amorphous Al2O3 with 7.2 OH per nm², reaction [C2H5S2]* + MoO2Cl2 → Cl* + [C2H5S2]MoO2Cl at a full inhibitor layer of 1,2-ethanedithiol (bound by ethanedithiol + OH* → C2H5S2* + H2O; 2.7 per nm²), less one molecule per cell,, 1.11 nm² cell, gas at 10 Pa
functional: transition-state theory on HSE06-D3(BJ)//r2SCAN+rVV10
remark: not checked against measurements; one patch of a glass that a learned potential made; the slab has a lower form; with estimated vibrations
log10(net TOF / s⁻¹) at 250 °C, without competing reactions: 4.2
log10(net TOF / s⁻¹) at 400 °C, without competing reactions: 4.1
log10(net TOF / s⁻¹) at 550 °C, without competing reactions: 3.5

a-HfO₂ slab with 6.7 surface OH per nm², reaction O-H* + Ru(tmm)(CO)3 → O-Ru(CO)3(tmm·H)* (Ru(tmm)(CO)3 = tricarbonyl(trimethylenemethane)ruthenium) at a full inhibitor layer of (dimethylamino)trimethylsilane (bound by SiMe3(NMe2) + H* → SiC3H9* + C2H7N; 2.5 per nm²), 1.19 nm² supercell, gas pressure 10 Pa
functional: transition-state theory on optB88-vdW//r2SCAN+rVV10
remark: not checked against measurements; from a constrained structure, not a true saddle; one patch of a glass that a learned potential made; the product can fall back, so it assumes a further step that takes 1 s; with estimated vibrations
log10(net TOF / s⁻¹) at 150 °C, without competing reactions: -19.6
log10(net TOF / s⁻¹) at 250 °C, without competing reactions: -18.6
log10(net TOF / s⁻¹) at 350 °C, without competing reactions: -18.0